transition state of nitrogen in-diffusion at the (100) surface of molybdenum, N areal density 1.3 nm⁻², path endpoints: lowest-energy sites on the surface and up to 2.15 Å below it by rev-vdW-DF2 → largest atomic displacement in the host lattice 0.41 angstrom, energy penalty for host lattice deformation 1.46 eV
TS for inward diffusion of H into FM Ni(111), weakest-bound H_ads of 7 per cell (14.7 atoms nm⁻²), between its minimum-energy sites on the surface and in the first 2.15 Å below, coadsorbates staying on the surface by rev-vdW-DF2 (remark: the saddle leads to a state with another adatom moved) → maximum displacement d$_{max}$ of any host atom in response to all H in the supercell 0.13 angstrom, E$_{strain}$ of the host lattice (whole cell, due to all H atoms) 0.25 eV
activated complex for oxygen diffusion into the (210) face of TiSi terminated by silicon and titanium, axes b < c < a, the most weakly bound atom of an adsorbed layer of 10.3 O atoms/nm² (10 per cell), with the others left on the surface, between its most stable site up to 2.15 Å deep and that 2.15 to 4.3 Å deep by rev-vdW-DF2 → maximum displacement d$_{max}$ of any host atom in response to all O in the supercell 0.57 angstrom, E$_{strain}$ of the host lattice (whole cell, due to all O atoms) 5.03 eV
atomic oxygen incorporated interstitially just below the Al-terminated (100) facet of NiAl, O coverage 10.6 atoms/nm² (7 per cell), most weakly bound atom at its most stable site 2.15–4.3 Å below the surface, the rest staying adsorbed by rev-vdW-DF2 (remark: the layer reconstructs the surface, and other reconstructions may be lower; a whole plane shifted sideways, so it may depend on the slab's size; metastable, as a structure with another adatom moved lies lower) → maximum displacement d$_{max}$ of any host atom in response to all O in the supercell 2.03 angstrom, E$_{strain}$ of the host lattice (whole cell, due to all O atoms) 4.28 eV
F at the transition state for diffusion into the stepped Ir(211) surface, weakest-bound F_ads of 4 per cell (5.5 atoms nm⁻²), between its minimum-energy sites on the surface and in the first 2.15 Å below, coadsorbates staying on the surface by rev-vdW-DF2 (remark: the saddle leads to a state with a displaced host atom) → maximum displacement d$_{max}$ of any host atom in response to all F in the supercell 1.63 angstrom, E$_{strain}$ of the host lattice (whole cell, due to all F atoms) 2.44 eV
subsurface interstitial S under the Si-terminated tetragonal WSi2(112) surface, 1.2 S atoms/nm², most stable site up to 2.15 Å deep by rev-vdW-DF2 (remark: metastable, as a structure with a displaced host atom lies over 1 eV lower) → largest atomic displacement in the host lattice 1.08 angstrom, energy penalty for host lattice deformation 4.73 eV
interstitial Si in the Pt(111) subsurface, 2.1 × 10¹⁴ Si atoms/cm², most stable position down to a depth of 2.15 Å by rev-vdW-DF2 (remark: metastable, as a structure with a displaced host atom lies lower) → largest atomic displacement in the host lattice 0.76 angstrom, energy penalty for host lattice deformation 2.60 eV
the transition state for diffusion of F into the Si/Ti-terminated C54-TiSi2(131) surface, axes a < b < c, the most weakly bound atom of an adsorbed layer of 9.5 F atoms/nm² (7 per cell), with the others left on the surface, between its most stable site up to 2.15 Å deep and that 2.15 to 4.3 Å deep by rev-vdW-DF2 (remark: the saddle leads to a state with a displaced host atom) → maximum displacement d$_{max}$ of any host atom in response to all F in the supercell 1.04 angstrom, E$_{strain}$ of the host lattice (whole cell, due to all F atoms) 3.57 eV